{"formula": "PtSi3P2", "sg": "P1", "xc": "an optimally tuned hybrid with spin-orbit coupling", "calculated energy band gap [eV]": 0.9}
{"formula": "N3 Sc2 Ti2", "sg": "C2/m", "xc": "r2SCAN", "r2SCAN resistivity of a square wire of width 8 nm at 300 K, including any spin-orbit correction [μΩ cm]": 54.0, "electron mean free time in the Drude model at 300 K [fs]": 15.6, "phonon contribution to the resistivity at 77 K from Ziman's formula with the r2SCAN functional and any spin-orbit coupling (SOC) correction [μΩ cm]": 1.95, "intraband plasma energy at the r2SCAN level [eV]": 2.65, "d ln ρe-ph/dT at T = 300 K (r2SCAN, SOC-corrected where applicable) [% per K]": 0.481, "resistivity along the most resistive direction divided by that along the least resistive (r²SCAN, any spin-orbit correction included)": 1.83}